hybrid DFT (HSE06) gives W_Si in β-SiC (total magnetic moment 1 μB for q = +1 and 2 μB for q = 0) (remark: such values missed their lab check) an emission width at 0 K (hole capture at charge 0) of 0.39 eV.

hybrid DFT (HSE06) gives the Zn_Ga-V_Ga complex in GaN (M_tot = 0 μ_B at q = 0, M_tot = 1 μ_B at q = -1, metastable state at q = -1) (remark: the same atoms are lower as another defect; such values missed their lab check) an emission width at 0 K (hole capture at charge -1) of 0.49 eV.